Simulation summary

When NaSr4GaAs2Te3 in Cccm is calculated with r2SCAN+rVV10, the shear elastic modulus is 23 GPa and the elastic modulus is 58 GPa.
We ran r²SCAN on CsTa8Si8N20 in P-6m2 and found that its shear elastic modulus is 53 GPa and its elastic modulus is 136 GPa.
When NbFe10Co18Ni4Cu2Ga13 in Pm is calculated with r²SCAN, the shear elastic modulus is 87 GPa and the elastic modulus is 224 GPa.
When La4Rh3 in I-43d is calculated with r2SCAN+rVV10, the shear elastic modulus is 19 GPa and the elastic modulus is 51 GPa.
We ran r2SCAN+rVV10 on SrLaMnAlO6 in P4/nmm and found that its shear elastic modulus is 135 GPa and its elastic modulus is 331 GPa.
When alpha-MoSi2 is calculated with r²SCAN, the shear elastic modulus is 196 GPa and the elastic modulus is 454 GPa. When it is measured, the shear modulus is 164.8 GPa (tetragonal, about 95% dense, 5.991 g/cc) and the Young's modulus is 400 GPa (298 K).
When Cs2MgSnSe2S2 in P2_12_12 is calculated with GGA-PBEsol, the shear elastic modulus is 12 GPa and the elastic modulus is 31 GPa.
We ran r²SCAN on TiV2O7 in Pa-3 and found that its shear elastic modulus is 39 GPa and its elastic modulus is 98 GPa.
We ran r2SCAN+rVV10 on Na2GeS3 in P2_1/c and found that its shear elastic modulus is 13 GPa and its elastic modulus is 33 GPa.
When cuprostibite (Cu2Sb) is calculated with r²SCAN, the shear elastic modulus is 40 GPa and the elastic modulus is 107 GPa. When it is measured, the Young's modulus is 101 GPa (intermetallic grain in 70Bi-20Sb-10Cu solder, nanoindentation).
When AcAlF6 in R-3 is calculated with r²SCAN, the shear elastic modulus is 52 GPa and the elastic modulus is 128 GPa.
We ran r²SCAN on L21 YbPd2Sn and found that its shear elastic modulus is 31 GPa and its elastic modulus is 86 GPa.